Calculated properties

| crystal | space group | system | functional | result |
|---|---|---|---|---|
| BiLa6Se5 | C2/m, no. 12 | (010) surface plane, 19.5 Å thick layer | SOGGA | density of states within about 0.2 eV of the Fermi level 0.564 states/eV per atom |
| Al2As3Ga | Pmn2_1, no. 31 | (100) surface plane, 10.0 Å thick layer | r²SCAN | ionization energy 5.47 eV |